DFT results

crystal & symmetry & system & theory & result \\
\hline
RbMgAgTe2 & #119 & - & PET-OMAD-S+D3(BJ) (machine-learned potential) & wavenumber of the lowest-lying optical phonon at the Brillouin zone centre (negative if imaginary) 55.39 cm-1; direction-averaged lattice contribution to the thermal conductivity at room temperature 0.849 W m-1 K-1; 300 K lattice thermal conductivity (LTC) transverse to the c axis 0.982 W m-1 K-1; c-axis κ_lat at room temperature 0.581 W m-1 K-1; average lattice thermal conductivity of the isotopically pure crystal at room temperature 0.866 W m-1 K-1 \\
Zr2Pt2GeSi & R3m & - & GGA-PBEsol & wavenumber of the lowest-lying optical phonon at the Brillouin zone centre (negative if imaginary) 82.44 cm-1; one-third of the trace of the high-frequency dielectric tensor 16.67; static refractive index n(0) averaged over directions 4.082 \\
ScCuPtSn & F-43m & - & PET-MAD-S 1.6 (machine-learned potential) & wavenumber of the lowest-lying optical phonon at the Brillouin zone centre (negative if imaginary) 73.24 cm-1 \\
B7NP6 & #119 & - & r²SCAN & wavenumber of the lowest-lying optical phonon at the Brillouin zone centre (negative if imaginary) -93.60 cm-1 \\
Cs3Bi3Te2SSe3 & Cm & - & r²SCAN & wavenumber of the lowest-lying optical phonon at the Brillouin zone centre (negative if imaginary) 30.36 cm-1 \\
Sr2BaIn & #99 & - & SevenNet-0 (machine-learned potential) & wavenumber of the lowest-lying optical phonon at the Brillouin zone centre (negative if imaginary) 40.38 cm-1 \\
La2Ag2O5 & #12 & biaxially strained by -3% in the (100) plane & r²SCAN & wavenumber of the lowest-lying optical phonon at the Brillouin zone centre (negative if imaginary) 65.14 cm-1 \\
AuPt2Zn & #123 & - & HSE & wavenumber of the lowest-lying optical phonon at the Brillouin zone centre (negative if imaginary) 87.88 cm-1 \\
ordered In0.8Al0.2N & #160 & - & PET-OMAD-S (machine-learned potential) & wavenumber of the lowest-lying optical phonon at the Brillouin zone centre (negative if imaginary) 52.76 cm-1; direction-averaged lattice contribution to the thermal conductivity at room temperature 47.78 W m-1 K-1; 300 K lattice thermal conductivity (LTC) transverse to the c axis 54.60 W m-1 K-1; average lattice thermal conductivity of the isotopically pure crystal at room temperature 48.10 W m-1 K-1 \\
Mg2Ag6B & #225 & - & PET-MAD-S 1.6 (machine-learned potential) & wavenumber of the lowest-lying optical phonon at the Brillouin zone centre (negative if imaginary) 52.88 cm-1 \\
BiSb3 & #166 & - & GGA-PBEsol & wavenumber of the lowest-lying optical phonon at the Brillouin zone centre (negative if imaginary) 32.88 cm-1 \\
Cs2LiInCl6 & #164 & uniaxial [1-100] strain of +0.75% & PET-OMat-S (machine-learned potential) & wavenumber of the lowest-lying optical phonon at the Brillouin zone centre (negative if imaginary) 27.34 cm-1 \\
germanium carbide & #136 & - & rev-vdW-DF2 & wavenumber of the lowest-lying optical phonon at the Brillouin zone centre (negative if imaginary) 69.55 cm-1 \\
LaSeO3H & #11 & - & r²SCAN & wavenumber of the lowest-lying optical phonon at the Brillouin zone centre (negative if imaginary) 36.11 cm-1 \\
ordered MgAl1.5In0.5O4 & #8 & - & GGA-PBEsol & wavenumber of the lowest-lying optical phonon at the Brillouin zone centre (negative if imaginary) 48.94 cm-1; one-third of the trace of the high-frequency dielectric tensor 3.694; static refractive index n(0) averaged over directions 1.922 \\
Sc2Te & #139 & biaxially strained by +1.5% in the (001) plane & PET-OMat-S (machine-learned potential) & wavenumber of the lowest-lying optical phonon at the Brillouin zone centre (negative if imaginary) 81.99 cm-1 \\